| crystal | symmetry | method | result |
|---|---|---|---|
| triclinic C6H8ClN3O5 | P-1, no. 2 | r2SCAN+rVV10 | m_e* (13° from [110]) 5.4 m_0; m_e* (19° from [1−10]) 7.1 m_0 |
| tetragonal Co4Fe3Ge | P4/mmm, no. 123 | DFT (r2SCAN) | reflectivity at 450 nm 53 %; reflectivity at 550 nm 55 %; reflectivity at 633 nm 60 %; reflectivity at 650 nm 59 % |
| YCu4Au | F-43m | DFT (r2SCAN) | plasma frequency ω_p 3.59 eV; r.m.s. Fermi speed 3.50 ×10⁵ m/s; product of resistivity and mean free path 16.0 ×10⁻¹⁶ Ω m² |
| monoclinic TmTbTl2S4 | P2/m, no. 10 | r2SCAN+rVV10 | effective hole mass along the ab-plane normal 0.19 m_0; b-axis hole mass m_h,b 0.62 m_0; hole mass along the a-axis 0.62 m_0 |